Within r2SCAN, Sr3UZr2N6 in C2/m is found to have an average on-site force constant of Sr of 128 N/m, an average on-site force constant of U of 370 N/m, an average on-site force constant of Zr of 204 N/m and an average on-site force constant of N of 135 N/m.
C6H10CdCl4N2 in P21/c was studied in r²SCAN+rVV10, where its average on-site force constant of N equals 935 N/m, its average on-site force constant of H equals 235 N/m, its average on-site force constant of Cd equals 96 N/m, its average on-site force constant of C equals 799 N/m and its average on-site force constant of Cl equals 54 N/m.
Ga2V4O9 in C2/c was studied in r²SCAN+U, where its average on-site force constant of Ga equals 250 N/m, its average on-site force constant of V equals 301 N/m and its average on-site force constant of O equals 214 N/m.
Sr2CoScPO3 in P4/nmm was studied in r2SCAN, where its average on-site force constant of Sr equals 106 N/m, its average on-site force constant of Co equals 149 N/m, its average on-site force constant of Sc equals 344 N/m, its average on-site force constant of P equals 162 N/m and its average on-site force constant of O equals 162 N/m.